LaRuFeP2 (I-4m2) | HISS | theoretical band gap 0.00 eV